Calculated properties

At the PBE0-D3(BJ)/SMD//B3LYP-D4 with 12 explicit outer waters level, the aqueous complexation reaction [Ru(H$_{2}$O)$_{6}$]³⁺ + C$_{5}$HF$_{6}$O$_{2}$⁻ = [Ru(C$_{5}$HF$_{6}$O$_{2}$)(H$_{2}$O)$_{4}$]²⁺ + 2 H$_{2}$O (ligand, in any protonation state: hexafluoroacetylacetonate) (remark: the same calculation in ωB97M-V/SMD missed its lab check; the method's mean absolute error on like measurements is 2.2 log units) shows a log10 of the complex formation constant at 25 °C of 9.7.